DFT results

amorphous In-Zn-O with In:Zn = 1:5, Zn atom (bonded to 4 O at 1.94 to 2.11 Å), quenched structure 5, no defects
functional: r²SCAN
remark: such values missed their lab check; a learned potential made the glass
zinc-67 quadrupolar coupling C_Q: -18.9 MHz
EFG tensor asymmetry: 0.57

amorphous In-Ga-Zn-O (In:Ga:Zn = 1:3:6), Zn atom (bonded to 5 O; 3.90 Å from the defect) at an O vacancy holding one H (charge +1; as H on metal; the missing O was bonded to 1 In, 1 Ga and 2 Zn; nearest metals Zn at 1.9 Å, Zn at 2.0 Å, Ga at 2.4 Å, In at 2.4 Å and Zn at 2.9 Å)
functional: LAK on r2SCAN geometries
remark: such values missed their lab check; a learned potential made the glass
zinc-67 quadrupolar coupling C_Q: 17.4 MHz